Computed values

Task: estimate the RPBE result for migration of Bi atoms through the bulk rhodium lattice (remark: the same calculation in r2SCAN missed its lab check).
Answer: migration energy of the Bi–vacancy pair on Rh sites 1.82 eV